First-principles data

As measured, unstrained TiO2 (brookite, Pbca) has a band gap of 3.2 eV (approximate).
Task: estimate the hybrid DFT (HSE06) result for brookite (TiO₂) (-0.75% uniaxial strain along [100]).
Answer: calculated direct band gap 3.817 eV

Task: estimate the AM05 result for Li₂LaSbTe₃S [Pm, No. 6] (remark: doubtful).
Answer: electron effective mass 0.27 m0

Q: What does HSE06+D3 give for C₂₂H₂₄S₂ [P1̄, No. 2] (at 1.5 GPa) (remark: doubtful)?
A: The electron effective mass is 4.45 m0.

Task: estimate the PET-MAD-S 1.6 (machine-learned potential) result for Fr₃CuAg₂Bi₂ [C2/m, No. 12].
Answer: V/N 39.2 Å3/atom

Q: What does DFT-PBEsol give for Co₄Si₅ [I4/mmm, No. 139] (on the lattice of Co4Ni5)?
A: The average DOS within approximately ±0.2 eV of the Fermi level is 0.392 states/eV per atom.

Q: What does vdW-DF3-opt2 give for Sr₂Fe₄GeP₃ [Amm2, No. 38]?
A: The average DOS within approximately ±0.2 eV of the Fermi level is 0.511 states/eV per atom.

Q: What does rVV10 give for C₁₈H₁₆Cl₂N₄O₂Se₂ [P1̄, No. 2]?
A: The electron effective mass is 2.21 m0.

Task: estimate the WC result for Mg₂SnZnSe₄ [C2/m, No. 12].
Answer: ΔE_f -0.86 eV per atom